First-principles data

DFT-r2SCAN gives Ru substituting for Ti in geikielite (MgTiO3) [R-3] (1 in 14) a lattice constant a of 5.059 Å, a lattice constant c of 13.88 Å, a mean distance from the doped site to its 6 nearest neighbours of 2.005 Å and a change in volume per atom of 0.221 %.
DFT-PBEsol gives ordered Mg0.5Zn0.5Zr2 [P4/mmm] a bulk modulus of 75 GPa.
DFT-PBEsol predicts that the neutral O self-interstitial in Sr4HfCoO8 [Cmmm] (28-atom cell, chemical potentials of the pure elements) has a formation energy of 0.27 eV.
DFT-r2SCAN gives Zr substituting for Ta in TaWN [P4/nmm] (1 in 8) a substitution energy of -1.28 eV.